DFT results

When tetragonal Cd2SnSiP4 (I-4) is calculated with r²SCAN+rVV10 with independent particles and r²SCAN+rVV10's gap, where absorption reaches 1 per μm, the absorption onset (α = 1 μm⁻¹) is 1.73 eV.